| formula | system | method | remark | density of states within about 0.2 eV of the Fermi level [states/eV per atom] |
|---|---|---|---|---|
| (001)-oriented FeSi-type chromium monosilicide surface | 4.5 Å film | DFT (PBE) | doubtful | 0.591 |